amorphous In-Ga-Zn-O (In:Ga:Zn = 2:1:2), O atom (of a hydroxyl; neighbours Ga at 1.86 Å (which has 4 O), Zn at 2.00 Å (4 O); H at 0.975 Å; 0.97 Å from the defect) at interstitial H (charge +1; as a hydroxyl; nearest metals Ga at 2.4 Å, Zn at 2.4 Å, Ga at 2.9 Å, Zn at 3.0 Å and In at 3.3 Å) by DFT-r2SCAN (remark: such values missed their lab check; a learned potential made the glass) -> quadrupole coupling C_Q of ¹⁷O -6.23 MHz, field-gradient asymmetry η 0.83
non-crystalline In-Ga oxide of metal composition In:Ga = 1:2, O atom (bonded to 1 In and 2 Ga; 3.34 Å from the defect) at an O vacancy (charge 0; the missing O was bonded to 1 In and 3 Ga; nearest metals Ga at 1.6 Å, Ga at 1.7 Å, Ga at 2.3 Å, In at 2.7 Å and Ga at 3.2 Å) by LAK on r2SCAN geometries (remark: such values missed their lab check; a learned potential made the glass) -> quadrupole coupling C_Q of ¹⁷O 5.34 MHz